Calculated properties

| Formula | Space group | Case | Theory | Remark | Static dielectric constant | experiment |
|---|---|---|---|---|---|---|
| LiAgGa2Se4 | I-4 | - | PBEsol | doubtful | 10.2 | - |
| Ca6Se3Te2S | C2/m | - | r²SCAN | - | 12.2 | - |
| ScIn2AlN4 | Amm2 | - | PBEsol | - | 11.8 | - |
| Rb4AuCl3 | Cmmm | - | r²SCAN | - | 5.2 | - |
| Cs4TeSe | P4/mmm | - | PBEsol+D3(BJ)-ATM | - | 6.2 | - |
| CaPbTe2 | R-3m | - | PBEsol | - | 27.3 | - |
| NaCl-type barium polonide | - | - | PBEsol | doubtful | 14.1 | - |
| RbAg2AuS2 | C2/m | -1.6% equibiaxial strain in (010) | PBEsol | - | 8.8 | - |
| ilmenite-type lithium niobate | R-3 | - | r²SCAN | - | 21.6 | LiNbO3 (R3c): static permittivity = 28 (single crystal, 298 K, component along modulating field) |
| SrPtWO6 | P312 | - | LDA | - | 13.5 | - |
| MgHfGeO5 | Cmc21 | - | PBEsol | - | 13.6 | - |
| B2PAs | P-4m2 | at 16 GPa | r²SCAN | - | 9.2 | - |
| MgZnSSe | P-4m2 | +2% equibiaxial strain in (001) | r2SCAN+D4 | - | 7.9 | - |
| NiAs-type magnesium telluride | - | - | r²SCAN | - | 18.4 | MgTe (β, wurtzite, P63mc): static permittivity = 6.1 |
| Ba3Sr3Se2Te4 | C2 | - | r²SCAN | - | 14.0 | - |
| Ga2Al2Te5Se | P1 | - | PBEsol | doubtful | 12.6 | - |
| SiO2 (silica) | C2221 | under +3.6% shear between [100] and [010] | r²SCAN | - | 3.9 | unstrained SiO2 (amorphous, fused quartz): static permittivity = 3.9 (at 1 MHz) |
| Ca2GeO4 | Fddd | - | PBEsol | - | 9.4 | - |
| Tl3VSe3S | R3m | - | PBEsol | - | 23.7 | - |
| Cd6HfO8 | Fm-3m | constrained to the Ca6HfO8 lattice | r²SCAN | doubtful | 18.8 | - |
| Ba2SrPbSe4 | P2/m | +2.25% biaxial strain in the (001) plane | PBEsol | - | 23.1 | - |
| BaAuO2 | C2/m | - | r2SCAN+D4 | - | 15.3 | - |
| TaRuAs | F-43m | - | PBEsol | doubtful | 31.0 | - |
| Sr4Br3Cl5 | Pm | +1.8% shear strain between [100] and [010] | r²SCAN | - | 5.9 | - |
| LuScB2O6 | R-3 | - | r²SCAN | - | 12.3 | - |
| wurtzite gallium nitride | P63mc | +3% equibiaxial strain in (11-20) | r²SCAN | - | 10.7 | unstrained GaN (hexagonal, P63mc): static permittivity = 9 (298 K) |
| Li2InScSe3S | P1 | - | r²SCAN | - | 8.0 | - |
| Mg3CdO4 | C2/m | - | PBEsol | - | 14.2 | - |
| BaPb2F6 | Immm | at 10 GPa | PBEsol | - | 13.2 | - |
| Zn2AlBiO6 | R3 | - | PBEsol | doubtful | 18.5 | - |
| Sc4Ga3N7 | R3m | - | PBEsol | doubtful | 73.4 | - |
| LaY3Pd4O10 | Pm | +2.4% biaxial strain in (001), no Poisson relaxation | PBEsol | doubtful | 22.3 | - |